DFT results

VCr2MnAl (R3m, rhombohedral), temperature: 300 by Boltzmann equation in r2SCAN → average relative linewidth ⟨Γ/ω⟩ at 300 K from the r2SCAN phonon Boltzmann equation 0.17 %, coherence fraction κC/(κP + κC) at 300 K from r2SCAN BTE calculations 0.17 %
Ni2HfS4 (I41/a, tetragonal) by r²SCAN → volume per atom 16 A^3/atom
Tl2Sb2O(PO4)2 (P21/c, monoclinic) by GLLB-SC → theoretical bandgap Eg from the GLLB-SC potential 5.28 eV
BaSbF5 (Pbcm) by r2SCAN+rVV10 → total magnetic moment per atom 0.0 μ_B/atom
NdHf3S6 (I41/amd), (001) surface by r2SCAN+rVV10 → specific surface energy 0.7 J m-2
Nd2CoGe2 (C2/m, monoclinic) by r²SCAN (remark: 4f moments left out) → maximum atomic magnetic moment μ_max 1.54 μB, unsigned degree of spin polarisation at EF 0.00 %
ErScZr2Ru4 (P4/mmm), (112) surface by r²SCAN → specific surface energy 2.2 J m-2
OsIr7Al8 (Pm-3m) by PBEsol → G 141 GPa, Young's modulus 357 GPa
ReTcB4 (Pmm2) by r²SCAN → formation enthalpy -0.4 eV/atom
TlTaWO6 (Ima2, orthorhombic) by r²SCAN → volume per atom 16 A^3/atom
Al2SiSeS4 (Imm2, orthorhombic) by r²SCAN → formation enthalpy -1.0 eV/atom
K2(NO3)(N3) (P-421m) by r2SCAN+rVV10 → formation enthalpy -0.7 eV/atom